Computed values

[PBEsol] tetragonal BeMgSe2 (No. 122): cell volume per atom = 21.0 Å³ per atom
[PBEsol] La2CuGaSb (P4/mmm): E_form = -0.45 eV atom⁻¹
[HSE06] monoclinic CdSe2Te2Zn3 (No. 6), -1.2% biaxial strain in the (010) plane: calculated minimum vertical band gap = 1.539 eV, ΔE vs. the undeformed cell = 2.384 meV per atom, mean in-plane stress σ∥ (positive = tensile) = -1.163 GPa
[PBEsol] NbAuZn (Cmcm) (remark: without LO-TO splitting): highest Γ-point phonon frequency = 205 1/cm
[PET-OMAD-S (machine-learned potential)] tetragonal Ge2Ni2PdV (No. 99), at 15 GPa: minimum optical phonon frequency ω_min at the Γ point (imaginary modes negative) = 97.41 1/cm
[r2SCAN] MoSe2 (P42/mnm): cell volume per atom = 21.4 Å³ per atom
[MACE-MPA-0 (machine-learned potential)] orthorhombic AgSbSe3 (No. 63): E_form = -0.07 eV atom⁻¹
[HSE06] Zr4AuCu (Cmmm): E_form = -0.29 eV atom⁻¹
[LDA] cubic F6SiSr (No. 225): E_form = -3.75 eV atom⁻¹
[TASK] Mg3Ge2CN6 (C2/m): harmonic mean of the directional hole effective masses = 0.970 m_0
[SevenNet-l3i5 (machine-learned potential)] orthorhombic MgPb2SSe2 (No. 44) (remark: without LO-TO splitting): highest Γ-point phonon frequency = 211 1/cm
[GAM] monoclinic Al2GaInP4 (No. 8): relative permittivity εr (electronic contribution, averaged over directions) = 8.205, directionally averaged long-wavelength refractive index = 2.864
[HSE06] rhombohedral Al2In2N7Sc3 (No. 166): calculated bandgap energy = 1.75 eV
[PBEsol] TiV4W (F-43m) (remark: doubtful): resistivity ρ at 300 K = 112.8 uOhm cm
[HSE06] tetragonal AsB4P2Sb (No. 115), -1.5% uniaxial strain along [001]: calculated bandgap energy = 1.27 eV
[r2SCAN] Y4AgAl3 (Pmmm): dimensionless electron–phonon coupling λel-ph = 0.479, electron mean free path (EMFP) at 300 K = 4.138 nm